r2SCAN+rVV10 run on silver bismuth oxide AgBiO2 (space group P2_1/m) finished: calculated E_gap = 1.5 eV
HSE06 hybrid DFT run on YSb3Te6 (space group R3m) finished: calculated E_gap = 0.7 eV
r2SCAN+rVV10 run on Hf4AlSi (space group I422) finished: calculated E_gap = 0.0 eV
r2SCAN+rVV10 run on LiSbS (space group P4/nmm) finished: calculated E_gap = 0.0 eV
r2SCAN+U run on neodymium magnesium nickel oxide Nd2MgNiO6 (space group R-3) (remark: 4f levels left out) finished: calculated E_gap = 1.8 eV
r2SCAN meta-GGA run on hafnium gallium antimonide Hf2GaSb3 (space group P-4m2) finished: calculated E_gap = 0.0 eV
G0W0 with spin-orbit coupling run on strontium bismuth oxide Sr2Bi2O5 (space group P2_1/m) finished: calculated E_gap = 3.9 eV
HSE06 hybrid DFT run on Rb4HfO4 (space group P21/c) finished: calculated E_gap = 4.1 eV